With r2SCAN+U+rVV10, we obtain for orthorhombic PtTiSF₆ in Pmmn a ρ of 4.77 g cm⁻³, a signed distance to the hull of all other phases (positive above) of 319 meV atom⁻¹ and a density of states at the Fermi energy of 0.15 per eV per atom.
With r2SCAN meta-GGA, we obtain for Pd3Cd in P63/mmc a ρ of 11.27 g cm⁻³, a signed distance to the hull of all other phases (positive above) of 19 meV atom⁻¹, a crystal binding energy relative to isolated atoms of 3.62 eV atom⁻¹ and a density of states at the Fermi energy of 1.07 per eV per atom.
Calculations on rhombohedral NaFe₄Sb₁₂ in R3 with r2SCAN meta-GGA yield a ρ of 6.50 g cm⁻³, a signed distance to the hull of all other phases (positive above) of 270 meV atom⁻¹, a crystal binding energy relative to isolated atoms of 2.74 eV atom⁻¹ and a density of states at the Fermi energy of 0.64 per eV per atom.
Calculations on tetragonal Nb₃Si₂ in P4/mbm (no spin) with r2SCAN meta-GGA yield a ρ of 7.01 g cm⁻³, a crystal binding energy relative to isolated atoms of 6.43 eV atom⁻¹ and a density of states at the Fermi energy of 0.658 per eV per atom.
Calculations on triclinic KCd₂MnO₄(OH)₄ in P1̄ with r2SCAN meta-GGA yield a ρ of 3.63 g cm⁻³ and a crystal binding energy relative to isolated atoms of 3.68 eV atom⁻¹.
With r2SCAN meta-GGA, we obtain for monoclinic CaAgSe₂ in P2₁/c a ρ of 5.50 g cm⁻³, a signed distance to the hull of all other phases (positive above) of 106 meV atom⁻¹ and a crystal binding energy relative to isolated atoms of 3.61 eV atom⁻¹.
With r2SCAN+U, we obtain for monoclinic FeScRuO₅ in P2₁/c a ρ of 5.69 g cm⁻³ and a signed distance to the hull of all other phases (positive above) of 50 meV atom⁻¹.
With r2SCAN+rVV10, we obtain for tetragonal Rb₂Li₁₀Ca₇B₄₈F₁₂ in P4/mmm a ρ of 2.66 g cm⁻³, a signed distance to the hull of all other phases (positive above) of 27 meV atom⁻¹ and a crystal binding energy relative to isolated atoms of 5.61 eV atom⁻¹.
With r2SCAN meta-GGA, we obtain for trigonal SrAg₅Bi₃ in P3̄ a ρ of 8.69 g cm⁻³, a signed distance to the hull of all other phases (positive above) of 91 meV atom⁻¹, a crystal binding energy relative to isolated atoms of 2.70 eV atom⁻¹ and a density of states at the Fermi energy of 0.16 per eV per atom.
Calculations on monoclinic Ga₂C in P2₁/m with r2SCAN meta-GGA yield a ρ of 4.87 g cm⁻³, a signed distance to the hull of all other phases (positive above) of 80 meV atom⁻¹, a crystal binding energy relative to isolated atoms of 4.35 eV atom⁻¹ and a density of states at the Fermi energy of 0.18 per eV per atom.
With r2SCAN meta-GGA, we obtain for MnMoO4 in Pnma a ρ of 4.25 g cm⁻³, a signed distance to the hull of all other phases (positive above) of 26 meV atom⁻¹ and a crystal binding energy relative to isolated atoms of 5.50 eV atom⁻¹. In experiments on MnMoO4 (C2/m), the density is 4.05 g/cm³.
Calculations on trigonal Mg₃Rh₂Sb₄ in P3m1 with r2SCAN+rVV10 yield a ρ of 6.45 g cm⁻³, a signed distance to the hull of all other phases (positive above) of 80 meV atom⁻¹, a crystal binding energy relative to isolated atoms of 3.60 eV atom⁻¹ and a density of states at the Fermi energy of 0.22 per eV per atom.
With r2SCAN+rVV10, we obtain for tetragonal Ti₃Mn₂ in I4/mmm a ρ of 5.96 g cm⁻³, a signed distance to the hull of all other phases (positive above) of 21 meV atom⁻¹, a crystal binding energy relative to isolated atoms of 4.43 eV atom⁻¹ and a density of states at the Fermi energy of 0.78 per eV per atom.
Calculations on orthorhombic FePdP in Pnma with r2SCAN meta-GGA yield a ρ of 8.50 g cm⁻³, a signed distance to the hull of all other phases (positive above) of 61 meV atom⁻¹, a crystal binding energy relative to isolated atoms of 4.42 eV atom⁻¹ and a density of states at the Fermi energy of 0.34 per eV per atom.
With r2SCAN+rVV10, we obtain for orthorhombic La₂SiN₂S₂ in C222₁ a ρ of 4.86 g cm⁻³, a signed distance to the hull of all other phases (positive above) of 178 meV atom⁻¹, a crystal binding energy relative to isolated atoms of 6.03 eV atom⁻¹ and a density of states at the Fermi energy of 0.19 per eV per atom.
With r2SCAN meta-GGA, we obtain for CuPdTe3 in P-3m1 a ρ of 7.22 g cm⁻³, a signed distance to the hull of all other phases (positive above) of 8 meV atom⁻¹, a crystal binding energy relative to isolated atoms of 3.19 eV atom⁻¹ and a density of states at the Fermi energy of 0.64 per eV per atom.